DFT results

| Compound | Case | Method | Remark | Thermodynamically stable charge state for E_F at the GaN valence band maximum [e] | Equilibrium charge state with E_F at the conduction band edge of GaN [e] |
|---|---|---|---|---|---|
| threefold-coordinated N with a dangling bond (bonded to two Si and one Ga) near Si3N4/GaN interfaces on polar GaN faces | GaN(0001)/a-Si3N4, Ga face, interface 1, distance 1.1 Å into a-Si3N4 | TASK | one site in one model; shallow levels aren't counted | 1 | -1 |
| V_N near the Al2O3/GaN(0001) interface | 3.5 Å into the GaN from interface 2 (N-face (000-1) GaN against Al2O3), site bonded to 4 Ga | HISS | one site in one model; shallow levels aren't counted | 3 | -1 |
| near-interface V_O, SiO2 on the polar faces of GaN | GaN(0001)/a-SiO2, Ga face, interface 1, 0.7 Å into a-SiO2, site coordinated by 2 Ga + 1 Si | HISS | one site in one model; shallow levels aren't counted | 2 | -1 |
| N vacancy with added H near the interface of pseudomorphic Al0.25Ga0.75N on GaN(0001) | 1.6 Å inside GaN from interface 1, Al0.25Ga0.75N/GaN on the (0001) Ga face | HSE06 | one site in one model; shallow levels aren't counted; the passivant doesn't stay bonded at the defect | 2 | 0.00 |
| Ga dangling bond back-bonded to three N atoms near the Al2SiO5/GaN(0001) interface | 0.8 Å inside GaN from interface 1, Al2SiO5/GaN on the (0001) Ga face | HISS | one site in one model; shallow levels aren't counted | 1 | 0.00 |